Within HSE06, In3NP2 (11-20) (P3m1, no. 156) (5.9 Å thin film) is found to have a calculated direct gap E_g,dir of 1.588 eV.
Within GLLB-SC, SnSi5 (Imm2, no. 44) is found to have a calculated direct gap E_g,dir of 0.913 eV.
Pb3SSe2 (P-3m1, no. 164) was studied in HSE06@PBE, where its calculated direct gap E_g,dir equals 0.780 eV.
Within revPBE, BeGeAs2 (11-20) (R3m, no. 160) (7.6 Å thin film) is found to have a calculated direct gap E_g,dir of 0.730 eV.